Task: estimate the DFT (PBEsol) result for ordered Al0.125Ga0.875B2 in P6/mmm (remark: doubtful: the cell and its end members may not have kept one structure).
Answer: mixing energy relative to AlB2 and GaB2 in the P6/mmm structure 4.866 meV per atom

Q: What does HSE06 hybrid DFT give for AlGaB4 in Immm (remark: doubtful: it includes the strain energy of another functional's geometry)?
A: The mixing energy relative to AlB2 and GaB2 in the P6/mmm structure is 15.64 meV per atom.